compound; symmetry; case; theory; remark; effective mass of electrons [m_0]
BaAl₂S₄ (barium thioaluminate); P4/nbm; -; DFT (PBEsol); -; 0.50
Rb₂Se₅; C2/m; -; WC; -; 0.29
CaSn2Te3; P-3m1; -; WC; -; 0.15
Na₂SeS; P6₃mc; -; mTASK; -; 0.62
Co₂NbScSb₂; Pmn2₁; -; SOGGA; -; 1.34
Ba2YInAg2S2Se4; C2/m; -; rSCAN; -; 0.24
MoSSe; Pnnm; sheet, 2 layers; r²SCAN+D3(BJ); doubtful; 0.47
AgScF₄; P2₁/c; -; r²SCAN+D3(BJ); -; 0.64
AgScSr₂Te₄; P2/m; -; r2SCAN meta-GGA; doubtful; 0.50
Ba3Sr3Ta2N6; Pm; -; LAK; doubtful; 0.81
PdSe₆I₂; P-1; -; rVV10; -; 0.55
PbSrGeSe₄; Ama2; -; DFT (PBEsol); -; 0.45
CaS₂C₂O₆F₆; R-3; -; r²SCAN+D3(BJ); -; 0.86
PtSn₄S₁₀; C2/m; -; N12; -; 0.62
Sr₂RbCsSb₂; P4mm; -; AK13; doubtful; 1.50
BiCs₆SbTe₆; R3m; -; TASK; -; 0.65